DFT results

As measured, TlI (Cmcm) has a formation enthalpy of -123.5 kJ/mol. Calculations on cubic thallous iodide with PW91 yield an E_form of -0.73 eV per atom.
With MACE-MPA-0 (machine-learned potential), we obtain for Ta3Nb2C5 [Cm] an E_form of -0.24 eV per atom.
With PET-OMAD-S (machine-learned potential), we obtain for B3NSb2 [P3m1] an E_form of 0.67 eV per atom.
Calculations on Sn2Co3Mn3 [P4mm] with PBE (remark: not the ground state; doubtful: it includes the strain energy of another functional's geometry) yield an E_form of 0.15 eV per atom.
With PBE, we obtain for Ni2PtCoSi4 [Pm] an E_form of -0.54 eV per atom.
With PBEsol, we obtain for Cu3NiIr2 [P-3m1] (remark: doubtful: it includes the strain energy of another functional's geometry) an E_form of 0.08 eV per atom.
Calculations on In4PSb3 [P-4m2] with PBEsol+D3(BJ) (remark: doubtful: it includes the strain energy of another functional's geometry) yield an E_form of 0.00 eV per atom.
With r²SCAN, we obtain for Cd2SeTe [P3m1] an E_form of -0.64 eV per atom.
Calculations on PtHfSi [F-43m] with PBE (remark: doubtful: it includes the strain energy of another functional's geometry) yield an E_form of -0.99 eV per atom.
With r²SCAN, we obtain for Na2Pd3Se4 [Fddd] (remark: doubtful: it includes the strain energy of another functional's geometry) an E_form of -0.67 eV per atom.
Calculations on TaWTe4 [P-6m2] with SCAN (remark: doubtful: it includes the strain energy of another functional's geometry) yield an E_form of -0.14 eV per atom.
Calculations on RuBiO3 [R3c] with WC (remark: doubtful: it includes the strain energy of another functional's geometry) yield an E_form of -1.06 eV per atom.
Calculations on SnNi2Nb8Si [P422] with RPBE (remark: doubtful: it includes the strain energy of another functional's geometry) yield an E_form of -0.15 eV per atom.
With MACE-MPA-0 (machine-learned potential), we obtain for thortveitite (Sc2Si2O7) [C2/m] an E_form of -3.34 eV per atom.
With vdW-DF-C09, we obtain for MoZrHf2C4 [C2/m] (remark: doubtful: it includes the strain energy of another functional's geometry) an E_form of -0.80 eV per atom.
Calculations on WZrSi4 [Amm2] with PET-OMat-S (machine-learned potential) yield an E_form of -0.27 eV per atom.
Calculations on Hf2CH [R-3m] with rVV10 yield an E_form of -0.63 eV per atom.
Calculations on SnSi3C4 [P-43m] with PET-MAD-S 1.6 (machine-learned potential) yield an E_form of 0.03 eV per atom.
Calculations on AlInO3 [R-3c] with PBE+D3(BJ) (remark: doubtful: it includes the strain energy of another functional's geometry) yield an E_form of -2.27 eV per atom.
Calculations on In3PAs2 [Imm2] with revPBE (remark: doubtful: it includes the strain energy of another functional's geometry) yield an E_form of -0.25 eV per atom.
Calculations on InSc3N4 [Pm-3m] with MACE-MPA-0 (machine-learned potential) yield an E_form of -1.39 eV per atom.
Calculations on Al4In2NP5 [Cm] with AM05 (remark: doubtful: it includes the strain energy of another functional's geometry) yield an E_form of -0.36 eV per atom.
Calculations on Ag2ClBr [P4/mmm] with WC yield an E_form of -0.37 eV per atom.
With optB88-vdW, we obtain for CdMgHF3 [Cmcm] an E_form of -2.45 eV per atom.
With PW91, we obtain for Mo3Ta [Pm-3n] an E_form of 0.08 eV per atom.
With PET-MAD-S 1.6 (machine-learned potential), we obtain for MoWS4 [P-6m2] (remark: doubtful: it includes the strain energy of another functional's geometry) an E_form of -0.96 eV per atom.
Calculations on ZnP3 [R-3m] with PET-OMat-S (machine-learned potential) yield an E_form of 0.03 eV per atom.
With PBE+D3(BJ), we obtain for Cd2AsBr [P3m1] an E_form of -0.31 eV per atom.
With PBE, we obtain for Sn8PdPt [C222] an E_form of -0.26 eV per atom.
With WC, we obtain for Zn4CdCuO6 [R3] an E_form of -1.32 eV per atom.
With SCAN, we obtain for ScBN2 [P-6m2] (remark: doubtful: it includes the strain energy of another functional's geometry) an E_form of 0.01 eV per atom.
With LDA, we obtain for Zr3Si3N8 [P-6] an E_form of -1.40 eV per atom.